[HSE06 hybrid DFT] Al1 Li5 Te4 (space group Pmmn, #59): theoretical band-gap energy = 3.07 eV
[r2SCAN+rVV10] Ba3In2As4 (space group C2/c): theoretical band-gap energy = 1.15 eV